Within PBE0, v(Sb)⁰ in hexagonal NaBeSb (space group P6₃/mmc, #194) (-1.6% biaxial strain in the (0001) plane, 24-atom supercell) (remark: doubtful: the step to a band edge, which was taken from another method's bands, may not hold here) is found to have a calculated HOMO-LUMO energy gap ΔEHL of 0.000 eV.
Within LDA, monoclinic Ga₁₅GeAs₁₁Sb₃ (space group Cm, #8) is found to have a calculated HOMO-LUMO energy gap ΔEHL of 0.000 eV.